PBE+D3(BJ) gives TiS2 (P-3m1) a density of states within about 0.2 eV of the Fermi energy of 0.180 states/eV per atom and an average Fermi velocity of 3.354 10⁵ m/s.
LDA predicts that GeBiSbSe4 (R3m) has a density of states within about 0.2 eV of the Fermi energy of 0.370 states/eV per atom.